DFT results

At the r²SCAN+rVV10 level, the reaction Ge-H* + ZrCp(NMe2)3 → Ge-Zr(C5H5)(NMe2)2* + HNMe2 (ligand exchange on a hydrogen-ended surface) on Ge(100)-(2×1), with one H on each dimer atom (1.28 nm² cell) shows a d(Zr-Ge) of the new bond, product of 2.86 Å.